First-principles data

Rb₄Na₂PAs (space group P6̄m2) | HSE06 | theoretical energy band gap: 0.71 eV
RbK2ReO4 (space group I-4) | SevenNet-0 (machine-learned potential) | average volume per atom: 20.8 Å³ per atom
ScIn3AlN5 (space group R3m) | SevenNet-l3i5 (machine-learned potential) | B0: 136 GPa
ThNF (space group R3̄m), +0.75% isotropic strain within the (0001) plane | HSE06 | strain perpendicular to the (0001) plane: -0.643 %
TaNb6Ag (space group Pm-3) | PBEsol (remark: without LO-TO splitting) | highest optical phonon frequency at Γ: 253 1/cm
TaNb2Cr2Mo (space group Cmmm), +2.4% biaxial strain in the (010) plane | r2SCAN | unit cell dimension a: 3.246 Å | cell length b: 4.446 Å | unit cell dimension c: 13.11 Å | ρ_calc: 9.949 g/cm3 | mean nearest-neighbor separation: 2.672 Å | distance from tantalum to the closest atom in its first coordination shell: 2.653 Å
C40 CrSi₂, uniaxial strain ∥ [112̄0]: +1.5% | HSE06 | unit cell dimension a: 4.362 Å | unit cell dimension c: 6.259 Å | ρ_calc: 5.182 g/cm3 | mean nearest-neighbor separation: 2.435 Å | distance from silicon to the closest atom in its first coordination shell: 2.430 Å | longest Si–X distance (X = first-shell neighbor): 2.546 Å [expt.: unstrained CrSi2 (C40, P6222): a = 4.42, c = 6.35 Å, density = 5 g/cm³ (pycnometry)]
LaAlTa₂O₈ (space group Imm2) | PBEsol | formation energy from the elements: -3.01 eV per atom